First-principles data

* HfO2 [Pca21], La on Hf's site next to Ta on Hf's site, in its lowest form at each charge: r²SCAN (remark: not checked against measurements) relaxation volume ΔV_rel of the -1 charge state, Fermi energy at the valence band edge 13.3 Å^3, trace of the relaxation volume tensor for q = -1, EF at the CBM 11.5 Å^3
* α-cristobalite SiO₂ (101) with silanol number αOH = 4.9 nm⁻² (single silanols), surface O atom (bonded to H and Si, and to Mn of the adsorbate; donating an H bond to O; 0.1 Å above the adsorbate-free surface's top heavy atom) beside the adsorbed product of the step O-Mn(EtCp)* + HCOOH → O-Mn(O2CH)* + EtCpH (earlier: Mn(EtCp)2 binds at O-H and loses EtCp as EtCpH), adsorbed at an areal density of 0.61/nm²: r²SCAN on r²SCAN+rVV10 geometries (remark: the product may have lower forms) ground-state Bader charge of O -1.52 e, Bader charge of O with the core hole (hole charge included) -0.87 e
* Br-covered Re(0001) (3.8 Br atoms per nm² on the terrace), etch step *ReBr3 + *Br → ReBr4(g) (the Re is an adatom, and takes Br from the terrace), A = 1.05 nm² per surface cell: r²SCAN+rVV10 (remark: not checked against measurements; other bonds change too; the open-shell product is less sure) ΔE_rxn including desorption of the products 6.06 eV, desorption energy of the gaseous reaction product 5.96 eV
* AlH2(CH2CHCH2) adsorbed on Al-terminated Ni2Al3(10-11): detailed balance with unit sticking on rev-vdW-DF2 (remark: this method missed its lab check on binding energies) log10 of the thermal desorption rate constant k_des in s⁻¹ at 200 °C -8.7, log10 of the thermal desorption rate constant k_des in s⁻¹ at 300 °C -3.8, log10 of the thermal desorption rate constant k_des in s⁻¹ at 400 °C -0.4
* aqueous-phase reaction of the OH⁻ anion with the cyclic silicon nitride cluster SiF₂NH(SiH₂NH)₃ that breaks the Si–N bond of SiF₂-NH, extra explicit waters: 3, etchant: 1 M, mechanism: associative: PBE0-D3(BJ)/SMD//B3LYP-D4 (remark: this method missed its lab check) G_rel of the product complex (25 °C, reference: infinitely separated reactants) -60.5 kJ/mol
* net reaction W(C₆H₆)₂ → W + 2 C₆H₆ (solid W, gas-phase W(C₆H₆)₂ and C₆H₆): CCSD(T) with measured sublimation enthalpies reaction enthalpy at 298 K -2.23 eV
* aqueous-phase hydrolysis of the Si-O linkage by H₃O⁺ in the SiF₃-OSi(OH)₃ cluster representing SiO₂, etchant 1 mol dm⁻³, 1 additional explicit solvent water, associative mechanism: LC-ωPBE-D3(BJ)/SMD//B3LYP-D4 (remark: this method missed its lab check; a lower path may exist; with so few waters the barrier may be far off) maximum Gibbs energy rise from the reactants or any minimum to a later transition state at 25 °C 103.6 kJ/mol, log10 of the Eyring rate constant per bond (s⁻¹) at 25 °C and 1 M etchant -5.4
* wurtzite-type ZnO containing 4.17 at.% substitutional sulfur on an anion basis, Zn₄₈O₄₆S₂ cell at zero stress, uniform ferroelectric switching through the h-BN-like structure: r²SCAN (remark: not checked against measurements) transition-state energy for polarization switching, relative to the initial polar state 140.9 meV per formula unit, total energy change on polarization reversal with the dopant configuration frozen 0.0 meV per formula unit, Psp (half the switching charge along c) 83.7 μC/cm²
* SiH₃CH₃* → SiH₂CH₃* + H* on C-precovered, Si-terminated Mo₃Si(110) (11.1 C/nm²), lateral cell area: 1.35 nm²: r²SCAN+rVV10//rev-vdW-DF2 (remark: the same calculation in rev-vdW-DF2 missed its lab check on clean surfaces' barriers; the layer has a lower arrangement that the search missed; the surface itself rearranges; counts from the reactant's rearranged layer; may include a further rebuilding of the surface; any barrier to entering the layer is left out) transition-state energy relative to the gas-phase reactant -0.02 eV
* Ga-atom interstitial in amorphous SiCN:H film material with hydrogen concentration of 21 at.%, defect charge 0, energetically preferred site of each cell, arithmetic mean over cells: HSE06 on r²SCAN geometries (remark: not checked against measurements; the glass is a bond-switching model; the guest binds to a flaw of the glass in some cells; the glass settled further in some cells) incorporation energy relative to an isolated Ga atom -1.63 eV
* amorphous oxide with a metal composition of In:Ga:Zn = 2:1:1, In atom (bonded to 6 O at 2.11 to 2.23 Å), pristine structure from quench run 8: r²SCAN (remark: such values missed their lab check, which had only other elements; a learned potential made the glass; the sign means little, as η is near 1) ¹¹⁵In C_Q -149 MHz, asymmetry ηQ of the quadrupole coupling tensor 0.94
* free-standing θ-Al₂O₃(2̄01) slab (C2/m) with 6 cation layers, Miller indices referred to a 11.8 × 2.9 × 5.6 Å cell, 2×1 surface cell, 2 HF adsorbed per 41 Å² cell on each surface: r²SCAN+rVV10 (remark: not checked against measurements) average surface M–F_2c bond length 1.93 angstrom, average q_Bader of surface F bound to 2 cations -0.90 e, average surface M–F_3c bond length 1.99 angstrom, average q_Bader of surface F bound to 3 cations -0.91 e, average surface M–O_3c bond length 1.84 angstrom, average q_Bader of surface O bound to 3 cations -1.65 e
* amorphous In-Zn oxide (In:Zn = 5:1), O atom (bonded to 4 In; 3.04 Å from the defect) at an O vacancy (charge 0; the missing O was bonded to 3 In; nearest metals In at 1.8 Å, In at 1.9 Å, In at 2.2 Å, Zn at 3.4 Å and Zn at 3.5 Å): HSE06 on r²SCAN geometries (remark: such values missed their lab check; a learned potential made the glass; it may ionize in a larger cell; includes a lasting rearrangement of the glass) ¹⁷O C_Q -2.11 MHz
* Si₀.₅Ge₀.₅(100) 2×1 with a single Cl bonded to each dimer atom, etch step Cl2(g) → 2 Cl (together on the site's own Si), with the surface's Ge-Si (the named bond) and Si-Cl parted, and Ge-Cl formed (the first reaction of Cl2 near the Si-Ge back bond of (*Ge)(*Si)SiCl2; once the site has reacted with 1 Cl2), A = 1.22 nm² per surface cell: r²SCAN+rVV10 (remark: includes the strain of a crowded layer; one random arrangement of the alloy) ΔE_ZPE for the barrier measured from the adsorbed state -0.01 eV, ΔZPE‡ (separated reactants → TS) 0.00 eV, ZPE correction to the adsorption energy before reaction 0.01 eV, zero-point energy correction to the reaction energy, from separated reactants to product 0.04 eV
* single PtSe₂ sheet on a polar monolayer In₂Te₃ substrate of the α-In₂Se₃ structure type, 2×2 on √3×√3R30° cells, polar layer strained, change on switching the dipole from away from PtSe₂ to toward it: rev-vdW-DF2 (remark: not checked against measurements; sensitive to the choice of valence shells) energy change per unit area 1.28 meV/Å^2
* V (bcc)/Ir (fcc) heterojunction with (110)/(111) interface planes, layers bottom-up, 15:14 surface cells, max. strain 1.8%, close-packed directions parallel: PBEsol + Landauer transport (remark: the same calculation in r2SCAN missed its lab check; an idealized interface; its magnetic state is unsure) specific resistance 0.692 fΩ m², average probability that an electron coming from the lower V is reflected 60.9 %, mean reflection coefficient for electrons arriving from the top Ir layer 55.1 %, Landauer conductance per unit cross-sectional area 0.8387 ×10¹⁵ S/m²
* amorphous oxide with a metal composition of In:Ga:Zn = 2:3:1, O atom (neighbours Ga at 1.87 Å (which has 4 O), In at 2.20 Å (6 O), Zn at 2.22 Å (5 O), In at 2.24 Å (6 O)), no defects, quench #7, broadening = 1 eV, energy calibrated to expt. ZnO peak: r²SCAN with a full core hole (remark: not checked against measurements; a learned potential made the glass) O K-edge absorption intensity at the top of peak 1 of 5 (as a cross section) 1.06 Mb, peak absorption cross section at the oxygen K edge (2nd peak out of 5) 0.95 Mb, σ_peak (O K-edge XAS, peak 3 of 5) 0.70 Mb, O K-edge XAS intensity at the top of peak 4 of 5 (as a cross section) 0.80 Mb, O K-edge XAS intensity at the top of peak 5 of 5 (as a cross section) 0.35 Mb
* 4H-SiC [P63mc], B on Si's site next to a vacancy of Si, in its lowest form at each charge: HSE06 (remark: the spin is unsure; not checked against measurements) relaxation volume ΔV_rel of the -1 charge state, Fermi energy at the valence band edge -2.8 Å^3, trace of the relaxation volume tensor for q = -1, EF at the CBM -3.2 Å^3, formation energy shift per percent of tensile biaxial (001) strain, q = -1, at EF = EV 98 meV/%, lowest slope of formation energy vs. tensile strain among defect orientations, uniaxial stress along [100], charge -1, Fermi level at the valence band maximum 0 meV/%, maximum strain derivative of the defect formation energy over orientations, uniaxial tension along [100], charge state -1, Fermi level at the VBM 65 meV/%
* hydroxylated wurtzite ZnO(0001), with 5.6 bridging OH per nm², surface Zn atom (bonded to 3 O, and to N of the adsorbate; 1.1 Å below the adsorbate-free surface's top heavy atom) beside the adsorbed product of the step O-H* + Ga(NMe2)3 → O-Ga(NMe2)2* + HNMe2, coverage 0.92 per nm²: r²SCAN on r²SCAN+rVV10 geometries (remark: the slab has an unscreened polarization field; the product may have lower forms; less sure, as electrons probably drifted into a level that the hole pulls down) Bader charge of Zn with the core hole (hole charge included) 1.81 e
* Zr–O bond cleavage in the zirconium silicate cluster model ZrF₃–OSi(OH)₃ by HF with H₃O⁺ in aqueous solution, route starting with metal binding of the new group, in 1 M pre-associated etchant with 3 extra explicit solvent waters: ωB97M-V/SMD//B3LYP-D4 (remark: this method missed its lab check; includes the metal's uptake of water; the metal may hold too few waters; forms with a further bridge, which can be much lower, were left out) ΔG_TS4 relative to the sum of the isolated reactants (Zr-O scission, T = 25 °C) -58.0 kJ/mol, G_rel of the product complex (25 °C, reference: infinitely separated reactants) -73.5 kJ/mol
* subsurface interstitial Cl under the stepped Ru(10-15) surface, 1.0 Cl atoms/nm², most stable site 2.15 to 4.3 Å deep: rev-vdW-DF2 (remark: metastable, as a structure with a displaced host atom lies over 1 eV lower) frozen-host frequency of the lowest-lying of the three vibrational modes of the chlorine atom 401 cm⁻¹, intermediate frequency among the three frozen-host vibrational modes of the chlorine atom 409 cm⁻¹, Cl local vibrational mode (LVM) frequency, highest of three, host frozen 548 cm⁻¹
* interstitial H in amorphous InGaZnO4, 168-atom sample no. 5: r²SCAN + transition-state theory (remark: a learned potential made the glass; the activation energy is too high, to judge by measurements) log10 diffusion coefficient (cm²/s) of the defect with charge +1 at T = 100 °C -16.9, log10 diffusion coefficient (cm²/s) of the defect with charge +1 at T = 200 °C -13.7, log10 diffusion coefficient (cm²/s) of the defect with charge +1 at T = 300 °C -11.6
* the reaction Al(N(CH3)2)2(Cp)* → Al(N(CH3)2)(Cp)* + N(CH3)2* on Al/Rh-terminated RhAl(110): harmonic transition-state theory on r²SCAN+rVV10//rev-vdW-DF2 (remark: the same calculation in rev-vdW-DF2 missed its lab check on barriers; an adsorbate's ring lies on the surface, and has nearly left its metal) log10 of the forward rate constant in s⁻¹ at 200 °C 3.2, log10 of the forward rate constant in s⁻¹ at 300 °C 5.3, log10 of the forward rate constant in s⁻¹ at 400 °C 6.7
* AlN(10-10), with one OH on each top Al and one H on each top N, reaction O-H* + WF6 → O-WF5* + HF (first ligand exchange), 0.93 nm² cell: rev-vdW-DF2//r²SCAN+rVV10 (remark: not checked against measurements; other bonds change too) adsorption energy before reaction (negative if bound) -0.94 eV
* GaN, Ga-site Ca next to Ga-site In, charge +1, spin 1, about Cs symmetry, nucleus: Ga with 4 N at 1.91 to 1.99 Å, 1.99 Å from the atom with the most spin, mean of 2 alike: DD-PBE0 on HSE06 geometries (remark: the isotropic part lacks core polarization) A_iso(⁶⁹Ga) -40.4 MHz, anisotropic part (A∥ − a_iso)/2 of the ⁶⁹Ga hyperfine interaction 0.91 MHz
* gas-phase dissociative electron attachment e⁻ + BMe2(NiPr2) → BMe2 + NiPr2⁻: r²SCAN-D4//ωB97X-D3(BJ) (remark: not checked against measurements) thermochemical threshold Eth(0 K) 4.02 eV
* the reaction SiH2I2* → SiH2I* + I* on Si-terminated C54-TiSi2(111) precovered with 10.3 Cl per nm², 1.36 nm² cell: harmonic transition-state theory on RPBE//rev-vdW-DF2 (remark: the layer has a lower arrangement that the search missed; the barrier may be too high, as the path starts above the reactants' lowest state; the surface itself rearranges; counts from the reactant's rearranged layer; the top may be too high, as its layer is in a higher form than the reactant's; may include a further rebuilding of the surface; no saddle was found on the path) log10 of the reactive sticking probability at 300 °C, assuming no blocking by the layer -33.1
* MgZn3Se4 [P-43m], Ge on Zn's site, an ordered alloy: HSE06 (remark: a charge may not be stable; the host's gap may be too narrow) ε(+1/+2) − Ev 1.20 eV, Ec − ε(+1/+2) 1.44 eV, ε(0/+1) − Ev 1.39 eV, donor ionization energy (0/+1) 1.25 eV
* initially clean Rh(111) after adsorption of 16.1 S atoms per nm², removal of one surface atom as Rh(g), A = 0.75 nm² per surface cell: rev-vdW-DF2//r²SCAN+rVV10 (remark: not checked against measurements; a rebuilt layer, which a real surface needn't reach; an upper bound; r2SCAN+rVV10's magnetism here may be an artefact) removal energy of the most easily removed site found, with surface species providing any ligands 6.59 eV
* gaseous AlCl2(iPr-amd)⁺, doublet, cation of: dichloro(N,N'-diisopropylacetamidinato)aluminium: ωB97X-D3(BJ) zero-point vibrational energy (ZPVE) 6.779 eV
* ferroelectric TaLiO₃, interstitial Co: r²SCAN with HSE06 band edges (remark: a lower state may be missing; less sure for a partly filled d or f shell; the host's gap is unsure) ε(+3/+4) − Ev 1.26 eV, Ec − ε(+3/+4) 4.18 eV, ε(+2/+3) − Ev 2.91 eV, Ec − ε(+2/+3) 2.53 eV, ε(+1/+2) − Ev 3.49 eV, Ec − ε(+1/+2) 1.95 eV
* the reaction CoH(PF3)4* → Co(PF3)4* + H* on Co/Si-terminated CoSi(100) precovered with 12.8 Si per nm², 1.56 nm² cell: harmonic transition-state theory on r²SCAN+rVV10//rev-vdW-DF2 (remark: the same calculation in rev-vdW-DF2 missed its lab check on clean surfaces' barriers; no saddle was found on the path; the slab's lower magnetic state isn't used) log10 of the forward rate constant in s⁻¹ at 200 °C 6.0, log10 of the forward rate constant in s⁻¹ at 300 °C 7.3, log10 of the forward rate constant in s⁻¹ at 400 °C 8.3, log10 of the site-normalized backward rate constant in s⁻¹ at unit coverages, 300 °C -1.0, reactive sticking coefficient at 300 °C (log10) -4.3